DFT results

Q: What does DFT-PBEsol give for Cl substituting for S in ZrOS in P213 (1 in 8)?
A: The ΔE_sub is 0.63 eV.

Task: estimate the DFT (LDA) result for a Bi-for-Sn substitution (Bi(Sn)) (next to 4 Ge) in trigonal SnSiGe2 in P3m1 (1 out of 8).
Answer: ΔE_sub 0.81 eV

Task: estimate the DFT-PBEsol result for a Cd-for-In substitution (Cd(In)) in rhombohedral InAlO3 in R32 (1 out of 8).
Answer: ΔE_sub 2.86 eV

Q: What does SevenNet-l3i5 (machine-learned potential) give for a Co-for-Ni substitution (Co(Ni)) (14-fold site) in cubic Mg3Ni20B6 in Fm-3m (1 out of 20)?
A: The ΔE_sub is 0.25 eV.

Q: What does DFT-PBEsol give for an As-for-Si substitution (As(Si)) (site 4 of 5) in monoclinic Si5C3 in Pm (1 out of 20)?
A: The ΔE_sub is 0.72 eV.

Task: estimate the optB88-vdW result for a Sb-for-Ge substitution (Sb(Ge)) in wurtzite SiGe in P63mc (1 out of 18) (remark: doubtful: it includes the strain energy of another functional's geometry).
Answer: ΔE_sub 1.11 eV

Q: What does SCAN give for a Ta-for-W substitution (Ta(W)) in tetragonal WMoO6 in P4mm (1 out of 4) (remark: doubtful: it includes the strain energy of another functional's geometry)?
A: The ΔE_sub is -0.84 eV.

Q: What does DFT-r2SCAN give for a Zr-for-vanadium substitution (Zr(V)) in tetragonal sodium orthovanadate (Na3VO4) in I-42m (1 out of 4) (remark: doubtful)?
A: The ΔE_sub is 2.13 eV.